Computed values

| compound | symmetry | case | functional | remark | result |
|---|---|---|---|---|---|
| Cd₂Zn₂Se₃Te | Pm, No. 6 | - | DFT (PBEsol) | without LO-TO splitting | ω_max(Γ) 209 cm^-1 |
| Co₂PtNiAlSi | I2₁2₁2₁, No. 24 | -1.5% biaxial strain in the (100) plane | DFT (PBEsol) | - | density of states N(E) averaged over approximately E_F ± 0.4 eV 0.975 states/eV per atom; E_strained − E_unstrained 4.923 meV/atom; avg. in-plane stress (+ = tension) -3.975 GPa |
| CrCuTe₄ | P2/m, No. 10 | +3% biaxial strain in the (100) plane, other dimensions held | HSEsol | - | magnetization M 0.51 μB per atom |
| CsRb₃H₄Se₄ | P1, No. 1 | -2% uniaxial strain along [100] | PET-OMat-S (machine-learned potential) | - | cell volume per atom 31.7 Å3/atom |